Within ωB97M-V//ωB97X-D3(BJ), the gas-phase dissociative ionization e⁻ + BCl2(dmp) → BCl(dmp)⁺ + Cl + 2 e⁻ (dmp: 3-dimethylaminopropyl) (remark: not checked against measurements) is found to have a thermodynamic threshold (T = 0 K) of 9.65 eV.
an isolated slab with 6 metal-atom layers built from bulk P42/nmc ZrO2 in the (110) orientation (indices based on a 3.6 × 3.6 × 5.2 Å unit cell, +1.5% in-plane biaxial strain, no adsorbates, symmetry imposed) was studied in HSE06 on r2SCAN+rVV10 geometries (remark: not checked against measurements; keeps its phase only while its symmetry is held), where its E_surf (mean of both faces, relative to the equally strained crystal) equals 1.9 J/m^2, its energy relative to the unstrained bulk monoclinic (P21/c) phase equals 653.5 meV per cation and its unsigned vacuum potential jump ΔV_vac between opposite faces equals 0.00 eV.
the gas-phase reaction BiH3 → BiH2 + H was studied in a collision-limit estimate on ωB97M-V//PBE0-D3(BJ) (remark: not checked against measurements), where its log10 k∞ (s⁻¹), upper bound, 200 °C equals -10.1, its log10 k∞ (s⁻¹), upper bound, 300 °C equals -5.5 and its log10 k∞ (s⁻¹), upper bound, 400 °C equals -2.2.
Within a collision-limit estimate on r2SCAN-D4//PBE0-D3(BJ), the gas-phase reaction IF5 → IF4 + F (remark: not checked against measurements) is found to have a log10 k∞ (s⁻¹), upper bound, 200 °C of -23.5, a log10 k∞ (s⁻¹), upper bound, 300 °C of -16.3 and a log10 k∞ (s⁻¹), upper bound, 400 °C of -11.2.
the gas-phase dissociative electron attachment e⁻ + CrO2F → CrO2 + F⁻ was studied in r2SCAN-D4//ωB97X-D3(BJ) (remark: not checked against measurements; the double hybrid and the other functionals disagree), where its thermodynamic threshold (T = 0 K) equals 2.09 eV.
Within r2SCAN-D4//ωB97X-D3(BJ), the gas-phase dissociative ionization e⁻ + HNEtMe → NEtMe + H⁺ + 2 e⁻ (parent molecule: ethylmethylamine) is found to have a thermodynamic threshold (T = 0 K) of 17.29 eV.
Within r2SCAN, an O atom (bonded to 2 In, 1 Ga and 1 Zn; 3.39 Å from the defect) at an O vacancy (charge 0; the missing O was bonded to 3 In and 1 Ga; nearest metals In at 1.6 Å, In at 2.2 Å, In at 2.5 Å, Ga at 2.6 Å and Zn at 3.4 Å) in underdense amorphous InGaZnO4 of density 4.75 g/cm³ (remark: not checked against measurements; a learned potential made the glass; with the core hole its sign may differ) is found to have an initial-state ΔBE(O 1s) vs. the O mean in the defect-free film of -0.01 eV and an O 1s BE shift (initial state only, same atom, defective minus pristine) of 0.10 eV.
Within ωB97M-V//ωB97X-D3(BJ), the ligand redistribution NbBr5(g) + Al(CH3)3(g) → Nb(CH3)Br4(g) + Al(CH3)2Br(g) is found to have an Eckart κ(T) for the highest transition state at T = 100 °C of 1, an Eckart κ(T) for the highest transition state at T = 200 °C of 1, an Eckart κ(T) for the highest transition state at T = 300 °C of 1 and an Eckart κ(T) for the highest transition state at T = 400 °C of 1.